Computed values

baddeleyite-type hafnium oxide, complex of interstitial Cu and a C dopant on an O site (Cu_i–C_O), charge 0, spin 1/2, on the O site with 4 Hf at a mean 2.20 Å, about C1 symmetry, nucleus: O with 1 Cu at 1.98 Å and 3 Hf at 2.11 to 2.20 Å, 3.04 Å from the atom with the most spin / HSE06 / a_iso(¹⁷O) -4.78 MHz / anisotropic part b of the ¹⁷O hyperfine interaction (A∥ = a_iso + 2b) -3.51 MHz / eQV_zz/h at the ¹⁷O nucleus -1.77 MHz / η_EFG 0.57 / site spin magnetisation (Voronoi-cell integration) 0.017 electrons / integrated s spin density inside the atomic PAW sphere 0.001 electrons